Calculations on a nitrogen antisite on the gallium site (N_Ga) in wurtzite GaN (charge -2, spin 1, about C1 symmetry, nucleus: Ga with 4 N at 1.93 to 1.96 Å, 5.55 Å from the atom with the most spin) with r2SCAN on HSE06 geometries (remark: the state is in doubt; the ground state is unsure) yield an e²qQ/h for ⁶⁹Ga of -4.62 MHz and a net spin within the atom's Voronoi cell of 0.003 electrons.